Simulation summary

BeCdSnPbAs4 [I-4]
functional: vdW-DF3-opt2
remark: doubtful: it includes the strain energy of another functional's geometry
energy of mixing from BeCdSn2As4 and BeCdPb2As4 in the I-42m structure: -0.099 meV/atom